First-principles data

When the (110) surface of Cs<sub>3</sub>IO<sub>5</sub> (Cmcm, No. 63) is calculated with r2SCAN, the surface formation energy is 0.28 J/m2.
When the (11-20) surface of Ca4HgSe5 (R3m) is calculated with r2SCAN, the surface formation energy is 0.43 J/m2.
When the (012) surface of Ti<sub>3</sub>MoB<sub>4</sub> (Pm, No. 6) is calculated with r2SCAN, the surface formation energy is 3.08 J/m2.
When the (221) surface of Tl<sub>3</sub>VSe<sub>4</sub> (I-43m, No. 217) is calculated with r2SCAN+rVV10 (remark: perhaps lowered by a distortion), the surface formation energy is 0.35 J/m2.
We ran r2SCAN on the (100) surface of Y11Ag4In9 (Cmmm) and found that its surface formation energy is 1.21 J/m2.
When the (101) surface of CrB-type YGe is calculated with r2SCAN, the surface formation energy is 1.03 J/m2.
When the (116) surface of In<sub>2</sub>AlSb<sub>3</sub> (I-4m2, No. 119) is calculated with r2SCAN, the surface formation energy is 0.50 J/m2.
We ran r2SCAN+U on the (0001) surface of NaBi2FeO6 (R3) (remark: may be polar) and found that its surface formation energy is 0.70 J/m2.
When the (01-12) surface of dolomite CaMg(CO<sub>3</sub>)<sub>2</sub> is calculated with r2SCAN, the surface formation energy is 0.74 J/m2.
When the (001) surface of Pd<sub>3</sub>AgBi (P2<sub>1</sub>/m, No. 11) is calculated with r2SCAN+rVV10, the surface formation energy is 1.33 J/m2.
When the (110) surface of Sc3ZnC (Pm-3m) is calculated with r2SCAN, the surface formation energy is 1.46 J/m2.
When the (010) surface of Ag2Mo2O7 (P-1) is calculated with r2SCAN, the surface formation energy is 0.27 J/m2.